According to TASK on r²SCAN geometries, GaN (P63mc) with As on 1.39% of the N sites (6.1×10²⁰ cm⁻³) (periodic array of neutral dopants, at the undoped r2SCAN lattice, no spin-orbit coupling) (remark: not checked against measurements) has a root-mean-square matrix element for electron scattering by dopants, multiplied by the cell volume, at wavevector transfer 0.40 Å⁻¹ and 0.65 eV from the band edge of 30 eV Å³.

According to LAK on r²SCAN geometries, ZnO (P63mc) with Ge on 2.78% of the Zn sites (1.2×10²¹ cm⁻³) (periodic array of neutral dopants, at the undoped r2SCAN lattice, site symmetry 3m, no spin-orbit coupling) (remark: not checked against measurements; another form is close in energy, and other methods may prefer it) has a root-mean-square matrix element for electron scattering by dopants, multiplied by the cell volume, at wavevector transfer 0.60 Å⁻¹ and 1.05 eV from the band edge of 110 eV Å³.

According to LAK on r²SCAN geometries, Ga-doped MgZnO2 (Pmc2₁), 12.5% Ga_Mg, 2.6×10²¹ cm⁻³ (ordered alloy, periodic array of neutral dopants, at the undoped r2SCAN lattice, no spin-orbit coupling) (remark: not checked against measurements) has a root-mean-square matrix element for electron scattering by dopants, multiplied by the cell volume, at wavevector transfer 0.96 Å⁻¹ and 1.88 eV from the band edge of 54 eV Å³.

According to DFT (r2SCAN), Pb-substituted 4H-SiC (P63mc, dopant concentration 7.6×10²⁰ cm⁻³, 1.56% of Si positions) (periodic array of neutral dopants, site beside 4 C (hexagonal), at the undoped r2SCAN lattice, site symmetry 3m, no spin-orbit coupling) (remark: not checked against measurements; another form is close in energy, and other methods may prefer it) has a root-mean-square matrix element for electron scattering by dopants, multiplied by the cell volume, at wavevector transfer 1.18 Å⁻¹ and 0.00 eV from the band edge of 19 eV Å³.